When a complex of a P-for-Si substitution and an O-for-C substitution in 4H-silicon carbide (in its lowest form at each charge) is calculated with r2SCAN (remark: not checked against measurements), the P$_{min}$ (q = +1, E$_{F}$ at VBM), lowest principal value of the elastic dipole tensor P$_{ij}$ (P > 0 for expansion) is -9.4 eV, the intermediate principal component of the defect elastic dipole in charge state +1, Fermi energy at the valence-band maximum, positive for a defect that expands the host is -3.9 eV and the largest principal value of the elastic dipole tensor in charge state +1 with the Fermi level at the VBM (positive for lattice expansion) is 17.0 eV. We ran RPBE//r2SCAN+rVV10 on the reaction F(g) → F(surface) on initially bare Si(100), with buckled dimers (p(2×2)), after adsorbing 3.4 F per nm² (1.18 nm² cell) (remark: r2SCAN+rVV10 missed its lab check on metals) and found that its average reaction energy from zero to this coverage is -5.36 eV. We ran HSE06 on r2SCAN geometries on an O atom (neighbours Ga at 1.90 Å (which has 4 O), Ga at 2.04 Å (5 O), Zn at 2.05 Å (4 O); 2.38 Å from the defect) at an O vacancy (charge +2; the missing O was bonded to 2 In, 1 Ga and 1 Zn; nearest metals In at 2.1 Å, Ga at 2.2 Å, Zn at 2.5 Å, Zn at 3.6 Å and In at 3.6 Å) in amorphous phase of In-Ga-Zn-O with 1:3:2 cation stoichiometry (remark: such values missed their lab check; a learned potential made the glass) and found that its ¹⁷O quadrupole coupling constant (C_Q) is -4.14 MHz and its quadrupolar asymmetry is 0.53. We ran r2SCAN+rVV10 on polar orthorhombic (Pca21) Hf$_{0.5}$Zr$_{0.5}$O$_{2}$ with Lu on 6.25% of the cation sites and compensating vacancies on 1.56% of the O sites ((111) film at -2% biaxial strain, one quasi-random Hf15Zr15Lu2O63 cell) and found that its effective coordination number of lutetium is 6.4, its average bond length of Lu is 2.201 Å, its effective coordination number of hafnium is 6.7, its average bond length of Hf is 2.117 Å, its effective coordination number of zirconium is 6.7 and its average bond length of Zr is 2.129 Å. We ran ωB97X-D3(BJ) (ωB97X-V for some structures) on the product-side complex on the gas-phase ligand-exchange pathway from MoF$_{5}$ + Al(CH$_{3}$)$_{3}$ to Mo(CH$_{3}$)F$_{4}$ + Al(CH$_{3}$)$_{2}$F (doublet) and found that its entropy with respect to the infinitely separated reactants (298 K, 1 bar) is -176.0 J/(mol K). We ran optB88-vdW//rev-vdW-DF2 on the reaction PhEt* → cyclo[C(CHCH3)CHCHCHCHCH]* + H* on Ru(0001) (PhEt: ethylbenzene) (remark: the same calculation in rev-vdW-DF2 missed its lab check) and found that its E$_{TS}$ − E$_{IS}$, with the adsorbed reactant as initial state is 0.24 eV and its TS energy vs. gas-phase reactant is -2.14 eV. We ran LAK ΔSCF on r2SCAN geometries on an In atom (with a share of the trapped electrons; neighbours O at 2.22, 2.27, 2.31 and 2.62 Å; nearest metal Zn at 2.91 Å; 2.6 Å from the defect) at an O vacancy holding one H (charge -1; as H on metal; the missing O was bonded to 4 In; nearest metals In at 1.7 Å, In at 2.2 Å, In at 2.3 Å, In at 2.6 Å and In at 3.7 Å) in amorphous In-Ga-Zn oxide (In:Ga:Zn = 5:1:6) (remark: not checked against measurements; a learned potential made the glass; it may ionize in a larger cell; metals trap two of the electrons, and in HSE06 such forms are almost never as stable as charge +1; without the cell's charged background, about 0.2 eV higher per unit of positive charge) and found that its In 3d core-level binding energy shift relative to the In average in the defect-free film is -0.63 eV. When the ligand transfer O* + NbF5 → O-NbF4* + F*, which hands F to a top Cu atom (originally bonded to 1 O) on bare Cu2O(111) (1.24 nm² cell) is calculated with r2SCAN+rVV10 (remark: a ligand has nearly transferred in the adsorbed state; a surface atom is also pulled from its site; an electron probably moves on adsorption; its electronic state is in doubt; other bonds change too; the surface has already gained unpaired spins), the zero-point correction to the activation barrier from the adsorbed state is -0.02 eV and the ZPE correction to E$_{ads}$ before reaction is 0.01 eV. When an O atom (bonded to 2 Ga and 1 Zn; 2.97 Å from the defect) at an O vacancy (charge 0; the missing O was bonded to 1 In, 2 Ga and 1 Zn; nearest metals Ga at 1.7 Å, Zn at 1.8 Å, In at 2.4 Å, Ga at 2.5 Å and Ga at 3.4 Å) in a-InGaZnO$_{4}$ at a low density of 5.53 g/cm³ is calculated with r2SCAN (remark: such values missed their lab check; a learned potential made the glass), the ¹⁷O quadrupole coupling constant (C_Q) is 5.87 MHz and the quadrupolar asymmetry is 0.55. When a complex of a H interstitial and a Ge-for-Ga substitution in wurtzite gallium nitride in P6$_{3}$mc (in its lowest form at each charge) is calculated with r2SCAN (remark: not checked against measurements), the defect relaxation volume for q = 0 is 2.1 Å3, the biaxial strain coefficient of the formation energy, (001) plane, tensile strain positive, charge state q = 0 is -7 meV/%, the minimum ∂E$_{form}$/∂ε over orientations, uniaxial tension along [100] with lateral relaxation, charge state 0 is -18 meV/% and the strain derivative of the defect formation energy for uniaxial stress along [100] (tensile strain positive), charge state 0, maximum over defect orientations is 6 meV/%. We ran r2SCAN + a Boltzmann size-effect model on TiRh3 in Pm-3m ((111) top surface, current in that plane and perpendicular to [10-1], single crystal with fully diffuse surfaces) (remark: not checked against measurements; its bulk resistivity comes from a calculation that missed its lab check) and found that its resistivity of a 5 nm wide square wire at 295 K is 26.5 uOhm cm, its resistivity of a 10 nm wide square wire at 295 K is 19.2 uOhm cm and its resistivity of a 20 nm wide square wire at 295 K is 15.4 uOhm cm. When a 3-atom Pt cluster on bare α-Al2O3(0001) (lowest form found, unreacted with the surface) is calculated with r2SCAN+rVV10 (remark: this method missed its lab check; the flat form isn't level), the island binding energy per atom with respect to well-separated adatoms (> 0 if bound) is 1.43 eV, the energy required to detach a single atom from the cluster onto the bare surface as an isolated adatom is 2.32 eV, the formation energy per atom with respect to bulk metal is 2.23 eV and the mean adsorption energy per atom relative to free atoms (positive = exothermic) is 3.88 eV. We ran PBEsol ΔSCF on r2SCAN+rVV10 geometries on a surface Si atom (bonded to 4 N; 2.9 Å below the surface's top heavy atom; one of 9 alike) of β-Si3N4(0001) with 6.0 NH2 and 6.0 NH per nm² (remark: its lab check passed, but had no case like this) and found that its Si 2p3/2 core ionization energy (vacuum-level reference, calibrated using one measured peak) is 104.59 eV. When gaseous MoCl2(CO)2⁺ (doublet, cation of: dicarbonyldichloromolybdenum) is calculated with PBE0-D3(BJ)//ωB97X-D3(BJ), the electronic energy of the S = 3/2 state relative to the S = 1/2 state is 0.44 eV. We ran ωB97M-V/SMD//B3LYP-D4 on Si–Sn hydrolysis (cluster: SiF$_{3}$-SnH$_{3}$, model for: SiGeSn, reagent and solvent: water) (3 further explicit waters, in pure water, associative path) (remark: this method missed its lab check) and found that its electronic energy of the third intermediate relative to the separated reactants (with the bond broken and a new group on the center) is -9.3 kJ/mol, its electronic energy of TS4 (H transfer) relative to the separated reactants is 4.1 kJ mol⁻¹ and its E$_{elec}$(PC) rel. to isolated reactants is -114.1 kJ mol⁻¹. When a W atom (bonded to 2 O at 2.21 to 2.23 Å, 7 W at 2.74 to 3.35 Å and 1 Hf at 3.61 Å; in the electrode's outer plane) in a stack of monoclinic HfO2(010) between W(110) electrodes is calculated with r2SCAN (remark: one small model of the interface), the tungsten net charge from Bader partitioning of the ground-state density is 0.42 e. We ran B2GP-PLYP-D3(BJ)//ωB97X-D3(BJ) on the gas-phase dissociative electron attachment e⁻ + HfCpH → HfCp + H⁻ (remark: not checked against measurements; a ground state's spin is unsure; a structure keeps a stray imaginary mode; spin-contaminated) and found that its minimum energy thermochemically required for the reaction at 0 K is 2.52 eV. When the removal of one surface atom as Rh(g) on O/Rh(100) with 0.9 O atoms nm⁻² adsorbed on the originally clean surface (1.15 nm² cell) is calculated with RPBE//r2SCAN+rVV10 (remark: not checked against measurements; an upper bound), the removal energy of the most easily removed site found, with surface species providing any ligands is 5.20 eV. We ran B2GP-PLYP-D3(BJ)//ωB97X-D3(BJ) on the gas-phase dissociative ionization e⁻ + GeMe(OMe)2 → Ge(OMe)2⁺ (rearranged) + CH3 + 2 e⁻ (remark: not checked against measurements) and found that its minimum energy thermochemically required for the reaction at 0 K is 9.83 eV. We ran B2GP-PLYP-D3(BJ)//ωB97X-D3(BJ) on the gas-phase dissociative electron attachment e⁻ + SnCl2(NMe2) → SnCl(NMe2) + Cl⁻ (remark: not checked against measurements) and found that its minimum energy thermochemically required for the reaction at 0 K is -1.41 eV. When a Sn-for-Zn substitution in zincblende zinc sulfide in F$\bar{4}$3m (net spin 0 μB at charge +2 and 1 μB at charge +1) is calculated with r2SCAN (remark: such energies were too low in their lab check), the photon energy of vertical emission on electron capture at charge +2, if radiative is 0.95 eV, the optical ionization energy (vertical) for electron detrapping from charge +1 is 2.29 eV, the vertical emission energy for radiative hole capture at charge state +1 is 0.42 eV and the vertical photoionization energy for hole emission from charge state +2 is 1.76 eV. We ran transition-state theory on r2SCAN+rVV10 on (cyclopentadienyl)tris(dimethylamido)hafnium adsorbed on a full inhibitor layer of C6H6 (bound by C6H6 → C6H5* + ½ H2; 2.7 per nm²), less one molecule per cell, on bare W(110) (1.48 nm² cell) (remark: not checked against measurements; with estimated vibrations) and found that its molecular desorption activation energy from the local Arrhenius slope at 250 °C is 2.28 eV, its base-10 logarithm of the Arrhenius A factor for non-dissociative desorption in s⁻¹ at 250 °C is 24.0, its base-10 logarithm of the rate constant for desorption of the intact molecule in s⁻¹ at 150 °C is -3.2, its base-10 logarithm of the rate constant for desorption of the intact molecule in s⁻¹ at 250 °C is 2.0 and its base-10 logarithm of the rate constant for desorption of the intact molecule in s⁻¹ at 350 °C is 5.5. We ran TASK on hydrogen interstitial near the heterointerface of an amorphous ZrO$_{2}$ film on amorphous Al$_{2}$O$_{3}$ (5.8 Å into the amorphous ZrO2 from interface 2, bonded to 1 O at charge +1, bonded to 2 Zr at charge -1) (remark: one site in one model; a metastable level in HSE06; the H stays a proton, with its electrons on the stack's own atoms; the same calculation in HSE06 missed its lab check) and found that its trap energy E$_{T}$ − E$_{V}$ for the 0/-1 transition, with respect to the a-ZrO$_{2}$ valence band is 2.38 eV. We ran rev-vdW-DF2 on Ir(111)-adsorbed Ir(CH$_{3}$NC(CH$_{3}$)NCH$_{2}$)(CO)$_{2}$ and found that its nearest-neighbour distance from adsorbate Ir to surface Ir is 2.65 Å, its shortest adsorbate-to-substrate C–Ir bond distance is 2.00 Å, its shortest adsorbate-to-substrate N–Ir bond distance is 2.06 Å, its longest C-N bond length in the adsorbate is 1.47 Å, its longest Ir-C bond length in the adsorbate is 2.19 Å and its C–C bond length in the adsorbate is 1.51 Å.